First-principles data

With PET-OMat-S (machine-learned potential), we obtain for LaIn2BiTe2S2 (No. 10) (remark: doubtful: the cell and its end members may not have kept one structure) an E_mix (ref. LaIn2BiTe4 and LaIn2BiS4, both P2/m) of 19.77 meV atom⁻¹.

Calculations on LaIn2BiTe3S (No. 6) with r2SCAN (remark: doubtful: the cell and its end members may not have kept one structure) yield an E_mix (ref. LaIn2BiTe4 and LaIn2BiS4, both P2/m) of 20.89 meV atom⁻¹.